Within HISS, Se on Si's site next to interstitial O in diamond cubic Si (Fd-3m) (net spin 0 μB at charge +2 and 1 μB at charge +1) (remark: such values missed their lab check) is found to have an emission linewidth at 0 K for electron capture by the +2 charge state of 0.05 eV and a PL band width W(0 K) for hole capture by the +1 state of 0.15 eV.
The Cu–vacancy complex (Cu_{Zn}–Vac_{O}) in zinc monoxide (ZnO) (charge +2, spin 1/2, about Cs symmetry, nucleus: Cu with 3 O at 1.85 to 1.89 Å, part of the defect and with the most spin) was studied in HSE06 (remark: transition-metal guests' couplings missed their lab check; the orbital term is left out, and may be large), where its anisotropic part (A∥ − A_iso)/2 of the ⁶³Cu hyperfine interaction equals -273 MHz.
the gas-phase reaction Fe(CO)4(NMe3) → Fe(CO)3(NMe3) + CO was studied in ωB97M(2)//PBE0-D3(BJ) (remark: this method missed its lab check; far from the other functionals; a ground state's spin is unsure), where its bond dissociation enthalpy at 298 K equals 220.2 kJ mol⁻¹.
the aqueous cleavage of the Si-N bond of Si(NHSiH3)F2-NHSiH3 (a cluster model of silicon nitride) by OH⁻ (3 further explicit waters, etchant at 1 mol/L, associative path) was studied in r²SCAN-D4/SMD//B3LYP-D4 (remark: this method missed its lab check; the change with temperature is unreliable; ωB97M-V's Si-N barriers are far below those from measured etch rates), where its base-10 logarithm of the per-bond Eyring rate in s⁻¹ at 80 °C and an etchant concentration of 1 mol L⁻¹ equals 5.9.
The reaction Ru(EtCp)* + H2 → RuH(EtCp)* + H* (with that H on an atom that held the fragment) on β-Si3N4(0001) with 6.0 OH and 6.0 NH per nm², carrying the product of O-H* + Ru(EtCp)2 → O-Ru(EtCp)* + EtCpH (1.50 nm² cell) was studied in HSE06-D3(BJ)//r²SCAN+rVV10 (remark: not checked against measurements; includes a rearrangement of the surface; the slab has a lower form), where its activation barrier from the adsorbed state equals 1.02 eV.
Within a collision-limit estimate on r²SCAN-D4//PBE0-D3(BJ) with Lindemann falloff, the gas-phase reaction AlBr2Cl → AlBrCl + Br (remark: not checked against measurements) is found to have an upper-limit log10 k (k in s⁻¹) at 300 °C with 100 Pa of N2 as bath gas of -22.9.
Within rev-vdW-DF2, RuO3 on Ru(0001) with 15.7 preadsorbed Si atoms per nm² (cell cross-section 1.02 nm^2) (remark: the surface itself rearranges; an adsorbed state may be short-lived; the layer is metastable) is found to have a closest Ru(ads)–Si(surf) contact of 2.14 Å, a closest O(ads)–Si(surf) contact of 1.73 Å and a maximum Ru-O bond length within the adsorbate of 2.21 Å.
Substitutional Er on the Hf site (Er_{Hf}) in hafnium zirconate (HfZrO4) (Cmmm) was studied in r²SCAN with HSE06 band edges + a polaron self-interaction correction (remark: such peaks were too low in GaN; this method missed its lab check on levels), where its vertical emission energy for radiative electron capture by the 0 state equals 3.45 eV.
Within transition-state theory on r²SCAN+rVV10, the reaction MeSH → CH3S* + H* (MeSH = methanethiol) on bare molybdenum(110) (supercell area 1.12 nm², p_gas = 10 Pa) (remark: this method missed its lab check on sticking probabilities; an upper limit; no saddle was found) is found to have a log10 of net reaction events per site per second at 150 °C, disregarding competing reactions of 4.6, a log10 of net reaction events per site per second at 250 °C, disregarding competing reactions of 4.5, a log10 of net reaction events per site per second at 350 °C, disregarding competing reactions of 4.5 and a log10 of net reaction events per site per second at 450 °C, disregarding competing reactions of 4.5.
Within ωB97M-V//ωB97X-D3(BJ), the unimolecular decomposition of the free SnF2(NH2)2 cation to F + SnF(NH2)2⁺ (remark: not checked against measurements) is found to have an energy of dissociation at 0 K of 2.75 eV.
The reaction HfCp(OMe)3 → Hf(C5H5)(OMe)2* + OMe* (HfCp(OMe)3 = (cyclopentadienyl)trimethoxohafnium) on amorphous WO3, OH coverage 4.1 nm⁻² (native WOx model) (simulation cell cross-section 1.46 nm²) was studied in r²SCAN+rVV10 (remark: this method missed its lab check on barriers; a lower path may exist; one patch of a glass that a learned potential made; other bonds change too), where its E_TS relative to the separated reactants equals -1.58 eV.
Within ωB97M-V/C-PCM//B3LYP-D4 with no outer waters, the aqueous equilibrium [WO3(OH)]⁻ + C2H2O4 ⇌ [WO2(C2O4)(OH)(H2O)]⁻ (ligand, in any protonation state: oxalate) (remark: not checked against measurements, and ωB97M-V/SMD's mean absolute error on binding constants is 8.1 log units) is found to have a log K at 25 °C of 13.2.
An In atom (neighbours O at 2.04, 2.12, 2.23, 2.25 and 2.46 Å; H at 1.96 Å; nearest metal Ga at 3.00 Å; 1.96 Å from the defect) at interstitial H (charge -1; as H on metal; nearest metals In at 2.0 Å, In at 2.0 Å, In at 2.8 Å, In at 2.9 Å and In at 3.0 Å) in amorphous 3:1:1 indium-gallium-zinc oxide was studied in HSE06 ΔSCF on r²SCAN geometries (remark: not checked against measurements; a learned potential made the glass; usually not the lowest form at this charge; includes a lasting rearrangement of the glass; without the cell's charged background, about 0.2 eV higher per unit of positive charge), where its XPS chemical shift ΔE_b of the In 3d level relative to its mean in the defect-free film equals -0.29 eV.
Within LDA on r²SCAN+rVV10 geometries, a slab model of the orthorhombic Pca21 ZrO2 (011) surface (free-standing, 8 cation layers) (biaxially strained by -1.5%, positive and negative faces capped with OH⁻ and H⁺ respectively, 1 of each per 37 Å² cell, polar axis [001]) (remark: not checked against measurements) is found to have a surface energy γ (mean of both faces, relative to the equally strained crystal and free H2O at 0 K) of 1.19 J m-2, an energy relative to the bulk monoclinic (P21/c) phase without strain and free H2O at 0 K of 376.0 meV per cation and a ΔE_bulk of the parent crystal at the same strain vs. the strain-free m-phase (P21/c) of 34.3 meV per cation.
two MnP-type PtSi(010) electrodes joined by 3 O atoms per nm² (bottom-up layer sequence, 0° between close-packed rows) was studied in LAK + Landauer transport (remark: the same calculation in r2SCAN missed its lab check on sharp joins of pure metals; an idealized interface; a lower structure may exist), where its RA equals 2.41 fΩ m², its ⟨R⟩, average electron reflection probability equals 50.6 % and its Landauer conductance divided by cross-sectional area equals 0.2102 ×10¹⁵ S/m².
Within r²SCAN+rVV10, wurtzite GaN with 33.3% Sc on the cation sublattice ((0001) layer biaxially strained by +3%, one Ga32Sc16N48 quasirandom cell, no configurational averaging) is found to have a mass density of 5.003 g/cm3, an effective polar phonon frequency perpendicular to the c axis of 507 cm⁻¹ and an effective polar phonon frequency along c of 409 cm⁻¹.
Within r²SCAN on HSE06 geometries, C on O's site next to interstitial Cu in alpha-quartz SiO2 (P3221) (charge 0, spin 1/2, about C1 symmetry, nucleus: C with 2 Si at 1.76 Å and 1 Cu at 1.82 Å, part of the defect and with the most spin) is found to have a spin-up minus spin-down electron count in the atom's Voronoi cell of 0.688 electrons.
the gas-phase dissociation Zn(OMe)2⁻ → Zn(OMe)⁻ + OCH3 was studied in ωB97M-V//ωB97X-D3(BJ) (remark: not checked against measurements), where its energy of dissociation at 0 K equals 2.20 eV.
gaseous In(guan) (guan: N,N'-diisopropyl-2-dimethylamidoguanidinato) was studied in ωB97M-V//PBE0-D3(BJ), where its ground-state multiplicity equals 1.
Within r2SCAN, a freestanding nanowire (growth direction [2-1-10], diameter 0.81 nm) of osmium (Os) (P63/mmc) (10-atom repeat unit) (remark: magnetic here, unlike the bulk, perhaps spuriously) is found to have an average bond length change upon relaxation from the ideal cut of -2.5 % and a maximum transverse internuclear separation d_max in the wire of 7.2 Å.
the ionizing collision of an electron with a free ReS molecule yielding Re + S⁺ + 2e was studied in B2GP-PLYP-D3(BJ)//ωB97X-D3(BJ) (remark: not checked against measurements; a ground state's spin is unsure), where its thermochemical threshold E_th(0 K) equals 14.03 eV.
The mean line of the regular O atoms inside the amorphous Al2O3 in a stack of amorphous Al2O3 film on ZnO(11-20) was studied in HSE06 ΔSCF (remark: one small model of the interface; includes this model's interface dipole), where its O 1s CEBE relative to E_v of ZnO, calibrated using a single measured line equals 528.71 eV.
Within RPBE, germanium (Ge) (Fd-3m) (under uniaxial tension along [210], all other stress components relaxed) (remark: not checked against measurements) is found to have an engineering tensile strain at peak stress of 22.5 %.
Within r2SCAN, (110) face of CsCl-type RhAl with an isolated C adatom in each surface cell (slab supercell with a 100 Å² surface area per side) is found to have a mean interatomic distance of bonded Al–C pairs linking added atoms and substrate of 1.91 Å and a mean interatomic distance of bonded Rh–C pairs linking added atoms and substrate of 2.09 Å.